Simulation summary

When Sr2ZrSnO6 (strontium zirconium tin oxide) (space group I4/m) is calculated with LDA (remark: doubtful), the hole effective mass (harmonic mean over directions) is 2.381 m0.
When alpha-MoTe2 is calculated with vdW-DF-cx, the hole effective mass (harmonic mean over directions) is 1.397 m0.
When Cu3AgBr4 (copper silver bromide) (space group P-43m) is calculated with GFN1-xTB (tight binding), the hole effective mass (harmonic mean over directions) is 2.316 m0, the shear modulus (VRH average) is 9.03 GPa, the VRH Young's modulus is 25.48 GPa, the ω_max(Γ) of the simulation cell is 179.8 cm⁻¹, the energy of mixing ΔE_mix (reference states: AgBr and CuBr, both in space group F-43m) is -8.313 meV/atom and the VRH Poisson's ratio is 0.411.
We ran PBE on MgScGaO4 (magnesium scandium gallium oxide) (space group R3m) (remark: doubtful) and found that its hole effective mass (harmonic mean over directions) is 1.465 m0.
We ran LDA on SnSiGe2O8 (space group P-1) and found that its hole effective mass (harmonic mean over directions) is 1.383 m0.
When a 2D form of P-AuBr (number of layers: 3) is calculated with vdW-DF-cx (remark: doubtful), the hole effective mass (harmonic mean over directions) is 0.501 m0.
We ran PBE+D3 on a 2D form of 2H-SnS2 (space group P-3m1) (number of layers: 5) and found that its hole effective mass (harmonic mean over directions) is 1.729 m0.
When Mg4ZnO5 (magnesium zinc oxide) (space group Immm) is calculated with LDA (remark: doubtful), the hole effective mass (harmonic mean over directions) is 2.093 m0.
When SnSi5C6 (space group Cm) is calculated with SCAN, the hole effective mass (harmonic mean over directions) is 0.519 m0.
We ran r2SCAN+D3(BJ) on a 2D form of ZrHfS2Se2 (space group Cm) (layer number N = 1) and found that its hole effective mass (harmonic mean over directions) is 0.226 m0.
We ran PBE on Zn2HgCd2Se3S2 (space group Cm) and found that its hole effective mass (harmonic mean over directions) is 0.152 m0 and its energy of mixing ΔE_mix (reference states: Cd2HgZn2S5 and Cd2HgZn2Se5, both in space group Cm) is -0.439 meV/atom.
When Sc2Ga4InYN8 (space group I-4m2) is calculated with PBEsol, the hole effective mass (harmonic mean over directions) is 1.473 m0 and the energy of mixing ΔE_mix (reference states: InGa2ScN4 and YGa2ScN4, both in space group P-42m) is 2.186 meV/atom.
We ran r2SCAN on CdSnSi2O7 (space group C2) and found that its hole effective mass (harmonic mean over directions) is 1.820 m0.
When AlScGaInO6 (space group Cm) is calculated with PBE (remark: doubtful), the hole effective mass (harmonic mean over directions) is 3.760 m0.
We ran PBEsol on Ag5PS4 (space group Cmc21) and found that its hole effective mass (harmonic mean over directions) is 0.717 m0.
When a 2D form of Mo2TeSSe2 is calculated with LDA, the hole effective mass (harmonic mean over directions) is 0.639 m0.
When ScGeBiTe4 (space group R3m) is calculated with r2SCAN, the hole effective mass (harmonic mean over directions) is 0.336 m0.
When WMoSe3Te (space group Pmc21) is calculated with PBE+D3(BJ), the hole effective mass (harmonic mean over directions) is 1.030 m0.
When YScSi2O7 (space group C2) is calculated with r2SCAN (remark: doubtful), the hole effective mass (harmonic mean over directions) is 2.329 m0.
We ran LDA on a 2D form of BiTeI (space group P3m1) (number of layers: 3) and found that its hole effective mass (harmonic mean over directions) is 0.949 m0.
When InB2Al3P6 (space group Cm) is calculated with PBEsol, the hole effective mass (harmonic mean over directions) is 0.380 m0, the shear modulus (VRH average) is 54.50 GPa, the VRH Young's modulus is 137.5 GPa and the ω_max(Γ) of the simulation cell is 695.8 cm⁻¹.
We ran PBEsol on Hf3Si3N8 (space group C2) (remark: doubtful) and found that its hole effective mass (harmonic mean over directions) is 1.330 m0.
We ran r2SCAN on RuMoSr2Ba2O8 (space group Amm2) and found that its hole effective mass (harmonic mean over directions) is 1.883 m0 and its energy of mixing ΔE_mix (reference states: BaSrRuO4 and BaSrMoO4, both in space group I4mm) is -84.54 meV/atom.
When ScInN2 (scandium indium nitride) (space group R-3m) is calculated with LDA, the hole effective mass (harmonic mean over directions) is 0.407 m0.